HfZrSe3Te in C2/m, neutral Zr-on-Hf antisite, 36-atom cell, from the pure elements by r2SCAN+D3(BJ) -> defect formation energy -0.13 eV